## Ca2 Fe3 La1 O8 [Pmc21, no. 26]
r2SCAN+U shifted to the HSE06 gap results
direct absorption edge (α = 1 μm⁻¹): 3.69 eV
calculated absorption edge offset above Eg: 0.22 eV
direct absorption edge (α = 10 μm⁻¹): 4.14 eV
coefficient of direct absorption for 589 nm light: 0.00 per μm
ideal solar cell efficiency η (thickness L = 0.5 μm, direct absorption): 0.6 %

## tin difluoride [P-3m1, no. 164]
r2SCAN+rVV10 results
electron DOS mass mde: 1.9 m_0
effective density of states in the conduction band at 300 K: 6.5e+19 per cm³
energy of the next conduction band above the lowest one: 0.82 eV
effective hole mass: 2.2 m_0
valence-band density-of-states effective mass: 2.5 m_0
hole effective density of states (Nv) at 300 K: 1e+20 per cm³

## Cu2 La1 O4 Y1 [P-3m1, no. 164]
HSE06 hybrid DFT results
calculated band-gap energy: 3.87 eV

## Co5 Ga2 Sm2 [R-3m, no. 166]
r2SCAN meta-GGA results
free-carrier plasma frequency: 1.96 eV
root-mean-square Fermi velocity: 1.98 ×10⁵ m/s
ρλ: 28.7 ×10⁻¹⁶ Ω m²
min. plasma freq.: 1.82 eV
ωp,max: 2.21 eV
ρ × λ (best axis): 23.2 ×10⁻¹⁶ Ω m²

## Ag1 Al2 Cu5 [Pbam, no. 55]
r2SCAN meta-GGA results
unscreened free-electron (Drude) plasma energy: 8.47 eV
minimum unscreened plasma energy over polarizations: 8.29 eV
lowest-energy plasmon: 13.08 eV
negative of the ratio of the real to the imaginary part of the permittivity at 633 nm: 2.6
solar energy absorption of an opaque layer: 22 %
light transmittance τv of a 10 nm layer: 46 %

## Ba1 Br6 Na1 Sc1 [P-31c, no. 163]
r2SCAN+rVV10 results
ΔEf: -2.06 eV atom⁻¹

## P2 Ti1 W1 [Imm2, no. 44]
r2SCAN meta-GGA results
N(EF) with SOC: 0.09 per eV per atom
atomisation energy per atom including spin-orbit effects: 5.62 eV atom⁻¹

## Bi2 Cr1 S4 [C2/m, no. 12]
r2SCAN meta-GGA results
mass per unit volume: 6.04 g/cc

## Mn1 Ni1 P2 Sr1 [I-4m2, no. 119]
HSE06 hybrid DFT results
calculated band-gap energy: 0.00 eV

## Cu1 Pt1 Rh1 Zr1 [Pmmm, no. 47]
r2SCAN meta-GGA results
imaginary dielectric function ε2 (interband only) at 0.5 eV: 11
imaginary dielectric function ε2 (interband only) at 0.75 eV: 11
imaginary dielectric function ε2 (interband only) at 1 eV: 14
imaginary dielectric function ε2 (interband only) at 1.25 eV: 19
imaginary dielectric function ε2 (interband only) at 1.5 eV: 25
imaginary dielectric function ε2 (interband only) at 2 eV: 42

## Pt3 Rh1 Sn1 [Cmcm, no. 63]
r2SCAN meta-GGA results
Rh 4d partial density of states at the Fermi level per eV per Rh atom: 1.27
Pt 5d partial density of states at the Fermi level per eV per Pt atom: 0.69
Sn 5s partial density of states at the Fermi level per eV per Sn atom: 0.052
Sn 5p partial density of states at the Fermi level per eV per Sn atom: 0.16

## Ca2 Ga1 Zn5 [Cmcm, no. 63]
r2SCAN meta-GGA results
Ca 3d partial density of states at the Fermi level per eV per Ca atom: 0.64
Zn 3d partial density of states at the Fermi level per eV per Zn atom: 0.008
Ga 4s partial density of states at the Fermi level per eV per Ga atom: 0.028
Ga 4p partial density of states at the Fermi level per eV per Ga atom: 0.80